Computed values

1. amorphous oxide of Ga and Zn in the atomic ratio 1:1, O atom (bonded to 2 Ga and 1 Zn; 2.99 Å from the defect) at an O vacancy with one H 2.2 Å away (charge -1; as H on metal; the missing O was bonded to 1 Ga and 3 Zn; the metals nearest to the vacant site are Ga at 1.5 Å, Zn at 1.7 Å, Zn at 1.8 Å, Zn at 2.0 Å and Ga at 3.3 Å): LAK on r²SCAN geometries (remark: such values missed their lab check; a learned potential made the glass; metals trap two of the electrons) ¹⁷O quadrupole coupling constant (C_Q) 3.99 MHz
2. amorphous mixed oxide of indium, gallium and zinc in the atomic proportions 1:4:1, O atom (bonded to 3 Ga; 2.90 Å from the defect) at an O vacancy (charge 0; the missing O was bonded to 3 Ga; nearest metals Ga at 1.5 Å, Ga at 1.7 Å, Ga at 2.5 Å, Ga at 3.3 Å and Ga at 3.5 Å): r2SCAN (remark: such values missed their lab check; a learned potential made the glass) ¹⁷O quadrupole coupling constant (C_Q) 4.45 MHz, quadrupole asymmetry parameter η 0.24
3. amorphous oxide of In and Ga in the atomic ratio 1:5, O atom (bonded to 2 In and 2 Ga at 1.89 to 2.57 Å), quenched, defect-free, sample ID 7: r²SCAN with semicore states (remark: such values missed their lab check; a learned potential made the glass) ¹⁷O quadrupole coupling constant (C_Q) -4.95 MHz
4. amorphous oxide of In and Zn in the atomic ratio 1:5, O atom (bonded to 1 In and 3 Zn; 3.42 Å from the defect) at interstitial H (charge +1; as a hydroxyl; nearest metals Zn at 2.3 Å, Zn at 2.4 Å, Zn at 2.5 Å, Zn at 2.5 Å and Zn at 2.8 Å): r2SCAN (remark: such values missed their lab check; a learned potential made the glass) ¹⁷O quadrupole coupling constant (C_Q) 2.35 MHz, quadrupole asymmetry parameter η 0.60